Task: estimate the r²SCAN, averaged at 300 K result for BaMn₂Bi₂ (space group I4/mmm, #139).
Answer: average hole effective mass 0.59 mₑ